Simulation summary

r2SCAN+rVV10 predicts that Cs₂PtBr₄ [P4/mmm] has a theoretical direct gap Eg,dir with spin-orbit coupling included of 1.62 eV.

r2SCAN+rVV10 predicts that RbAlTe₂ [I4/mcm] has a theoretical direct gap Eg,dir with spin-orbit coupling included of 2.32 eV.

r2SCAN+rVV10 predicts that Cs₆RaBr₈ [R3̄] has a theoretical direct gap Eg,dir with spin-orbit coupling included of 4.48 eV.

r2SCAN gives BiMgO₃ [R3̄] a theoretical direct gap Eg,dir with spin-orbit coupling included of 1.44 eV.

r2SCAN+rVV10 gives CsLi3Pb4Cl12 [Im-3] a theoretical direct gap Eg,dir with spin-orbit coupling included of 2.45 eV.

r2SCAN gives Sr₃Ir₂H₁₂ [P3̄m1] a theoretical direct gap Eg,dir with spin-orbit coupling included of 3.65 eV.

r2SCAN+rVV10 gives TaAsO4 [C2/m] a theoretical direct gap Eg,dir with spin-orbit coupling included of 3.76 eV.

r2SCAN+rVV10 predicts that Ba₅Sb₂OS [P4/mmm] has a theoretical direct gap Eg,dir with spin-orbit coupling included of 0.67 eV.

r2SCAN+rVV10 predicts that Sr₂SnTe₃ [Immm] has a theoretical direct gap Eg,dir with spin-orbit coupling included of 1.38 eV.

r2SCAN predicts that CsK₂SbF₆ [R3] has a theoretical direct gap Eg,dir with spin-orbit coupling included of 4.92 eV.

r2SCAN predicts that Sr2Pb7O16 [R-3] has a theoretical direct gap Eg,dir with spin-orbit coupling included of 0.26 eV.

r2SCAN predicts that CaNbSbO₆ [P3̄1c] has a theoretical direct gap Eg,dir with spin-orbit coupling included of 3.40 eV.